## Li3Cr2Os3O12 [R3, #146]
r2SCAN results
average volume per atom: 9.8 Å³ per atom

## MgFe2Ge2 [I4/mmm]
PBE results
average volume per atom: 15.6 Å³ per atom

## CsLiHg2S3 [Pmm2, #25]
G₀W₀@r2SCAN (with r2SCAN's spin-orbit coupling added) results
calculated minimum direct band gap (G0W0+SOC): 2.12 eV
calculated G0W0+SOC direct–fundamental gap difference: 0.05 eV

## RbGeI3 [Pm-3m]
r2SCAN results
ΔH_f: -0.86 eV per atom

## MnSnTe5 [I-4]
r2SCAN+rVV10 results
average volume per atom: 33.5 Å³ per atom

## Ba3MgSi2 [P2_1/m, #11]
PBE results
average volume per atom: 33.1 Å³ per atom

## CaHfSiO5 [C2/c]
PBE results
calculated density: 5.19 g/cc
signed distance to the hull of all other phases (positive above): 6 meV per atom
atomization energy per atom: 6.74 eV per atom

## Eu4PdPt3 [Pmm2]
r2SCAN results
calculated density: 11.07 g/cc
signed distance to the hull of all other phases (positive above): -5 meV per atom
atomization energy per atom: 4.70 eV per atom
D(E_F): 1.21 per eV per atom